First-principles data

Formula  Space group  Case  Theory  Remark  Volume [A^3/atom]
BaSrO$_{4}$  Pmmm  superlattice with 1/1 periodicity  mBEEF  -  17
AgAuGa$_{2}$Se$_{4}$  I$\bar{4}$  -  PET-OMat-S (machine-learned potential)  -  26
TiMo$_{3}$  Immm  -  HSE12s  -  15
Y$_{2}$PtCd  Fm$\bar{3}$m  -  mBEEF  -  23
NbAgCo$_{4}$  F$\bar{4}$3m  -  hybrid DFT (HSE06)  doubtful  14
SrAuCuGe$_{2}$  I$\bar{4}$m2  +1.5% isotropic strain within the (001) plane  hybrid DFT (HSE06)  -  21
Cs$_{2}$CoCl$_{5}$F  I4mm  -  DFT-PBEsol  -  27
Nb$_{4}$Se$_{5}$STe$_{2}$  P1  -  HSE06+D3(BJ)  -  21